DFT results

According to HSE06, a (100)-oriented surface of Ca3Pd2Au7 (C2/m, monoclinic) (9.0 Å film) has an E_vac − EF of 3.84 eV.

According to vdW-DF3-opt1, a (100)-oriented surface of Zr2Te (C2/m, monoclinic) (22.8 Å film) has an E_vac − EF of 4.15 eV.

At the GGA-PBEsol level, P at the Se position (P_Se) (site 3 of 4) in a sheet of PtSSe (1 in 12) shows an E_vac − EF of 5.42 eV.

At the r²SCAN level, a (100)-cut slab of TiPt5 (about 10 Å thick, with Cu for the outermost Pt) shows an E_vac − EF of 4.02 eV.

According to GGA-PBEsol, the (100) surface of ZrMoSi (Pnma) (3.5 Å film) has an E_vac − EF of 3.44 eV.

At the BEEF-vdW level, a (001)-oriented surface of Cu4MnTe4 (I-42m, tetragonal) (17.7 Å film) shows an E_vac − EF of 4.77 eV.

According to HSE06, a (001) film of YS (about 11 Å thick, with Gd for the outermost Y) (remark: doubtful: this k-mesh is coarse for a metal) has an E_vac − EF of 1.93 eV.

At the GGA-PBEsol level, a (101)-cut slab of Ti2Pd (about 12 Å thick, with Hf for the outermost Ti) shows an E_vac − EF of 3.34 eV.

According to r2SCAN+rVV10, the (010) surface of Ca2RuSi2 (C2/m) (8.5 Å film) has an E_vac − EF of 3.44 eV.

According to HSE06, a (10-10)-oriented surface of Ba2PdSn6 (P-3m1, trigonal) (5.9 Å film) has an E_vac − EF of 3.21 eV.

According to vdW-DF-cx, a (10-10)-oriented surface of Hf2RuAl3 (P6_3/mmc, hexagonal) (9.0 Å film) has an E_vac − EF of 3.49 eV.

According to HSE06, a (101)-oriented surface of Sc3PdGa2 (P4/mmm, tetragonal) (6.3 Å film) has an E_vac − EF of 3.94 eV.